First-principles data

ordered SnS<sub>0.5</sub>Se<sub>0.5</sub> (Amm2, orthorhombic), sheet, 1-layer-thick film
functional: rev-vdW-DF2
⟨d<sub>NN</sub>⟩: 2.644 Å
separation of the outermost nuclei along the surface normal: 2.814 Å
unit-cell parameter a: 4.208 Å

Y<sub>2</sub>ScLaO<sub>6</sub> (Cm, monoclinic)
functional: GGA-PBEsol
mean atomic volume: 13.4 Å³/atom